{"compound": "non-crystalline InGaZnO₄", "system": "In atom (neighbours O at 2.07, 2.16, 2.18, 2.20 and 2.52 Å; H at 1.86 Å; nearest metal Ga at 3.01 Å; 1.86 Å from the defect) at an O vacancy holding one H (charge -1; as H on metal; the missing O was bonded to 3 In; nearest metals In at 1.9 Å, In at 2.0 Å, In at 2.2 Å, Zn at 3.0 Å and In at 3.1 Å)", "method": "LAK ΔSCF on r2SCAN geometries", "remark": "not checked against measurements; a learned potential made the glass; it may ionize in a larger cell; metals trap two of the electrons, and in HSE06 such forms are almost never as stable as charge +1; without the cell's charged background, about 0.2 eV higher per unit of positive charge", "XPS chemical shift ΔE_b of the In 3d level relative to its mean in the defect-free film [eV]": -0.08}